Simulation summary

* yttrium scandium nitride Y2Sc5N7 (C2/m), (001) surface, t_film = 14.3 Å: r²SCAN electron affinity 3.4 eV
* InTeS(010) slab (P2_1/c), t_film = 10.4 Å: HSE12 electron affinity 4.3 eV
* Sr2GaNbO6 (I4/m), (100) surface, 11.1 Å film: N12 electron affinity 2.9 eV
* ordered Cd0.5Zn0.5S(110) slab (Pmn2_1), t_film = 6.8 Å: r2SCAN+rVV10+SOC electron affinity 3.9 eV
* MgSnAt4, neutral At vacancy (next to 1 Mg and 2 Sn) in a sheet, periodic cell with 36 atoms: r²SCAN electron affinity 4.0 eV
* dicesium selenide (Cs2Se) (Fdd2), (010) surface, t_film = 19.2 Å: LDA electron affinity 1.3 eV
* Al5As3Sb2 (Imm2), (100) surface, 8.3 Å film: HISS electron affinity 4.0 eV
* V3PO7(11-20) slab (R3m), t_film = 4.0 Å: HISS electron affinity 3.3 eV
* BiSb3Se4Te2, sheet: PBEsol+D3(BJ) electron affinity 4.8 eV
* Zr2TiS6, neutral Zr vacancy in a sheet, 27-atom cell: HISS (remark: doubtful) electron affinity 5.2 eV
* TeAsCl, sheet: WC (remark: doubtful) electron affinity 5.0 eV
* Sr2AlGeP(010) slab (P2_1/m), t_film = 8.5 Å: r²SCAN electron affinity 2.4 eV
* NaCaP (F-43m), (110) surface, 4.7 Å film: r²SCAN electron affinity 2.2 eV
* ordered Mg0.2Cd0.8O(110) slab (I4/mmm), t_film = 9.3 Å: HISS (remark: doubtful: this k-mesh is coarse for a metal) electron affinity 3.6 eV
* Bi2Te2Se(100) slab (P2_1/m), t_film = 12.3 Å: SG4 electron affinity 4.5 eV
* N2S3Cl2 (P21), sheet, 2 layers: LDA (remark: doubtful) electron affinity 4.4 eV